DFT results

formula & system & method & remark & result \\
\hline
wurtzite AlN with Zn on 16.7% of the cation sites and Zr on 16.7% of the cation sites & (0001) film at +2% biaxial strain, one quasi-random Al32Zn8Zr8N48 cell, uniform polarization reversal through the layered hexagonal structure & LDA & not checked against measurements & ΔE$_{sw}$ (switching barrier) 170.0 meV per formula unit; energy of the switched state referenced to the as-built state, dopants staying on the same sites -7.4 meV per formula unit; half the switched polarization along c 106.5 μC/cm² \\
HfO$_2$ (polar orthorhombic Pca2₁) doped with La on 6.25% of the cation sublattice and charge-balanced by vacancies on 1.56% of O sites & biaxially strained (-2%) (001) film, single Hf$_{30}$La$_2$O$_{63}$ SQS, coherent polarization reversal by exchange of the polar and nonpolar spacer layers & PBEsol & not checked against measurements & ΔE$_{sw}$ (switching barrier) 71.4 meV per formula unit; energy of the switched state referenced to the as-built state, dopants staying on the same sites 38.7 meV per formula unit; half the switched polarization along c 54.8 μC/cm² \\
ZrO$_2$ (polar orthorhombic Pca2₁) doped with Ga on 6.25% of the cation sublattice and charge-balanced by vacancies on 1.56% of O sites & (001) film, in-plane biaxial strain +3%, a single quasi-random Zr$_{30}$Ga$_2$O$_{63}$ configuration, best (lowest) unconstrained path found for reversing P in 32 f.u. & LDA & not checked against measurements; the polar phase is strongly distorted & ΔE$_{sw}$ (switching barrier) 44.5 meV per formula unit \\
noncentrosymmetric orthorhombic Pca2₁ polymorph of ZrO$_2$ & (101) film, in-plane biaxial strain 0%, best (lowest) unconstrained path found for reversing P in 32 f.u. & PBEsol & not checked against measurements; its saddle is one of uniform reversal & ΔE$_{sw}$ (switching barrier) 42.7 meV per formula unit \\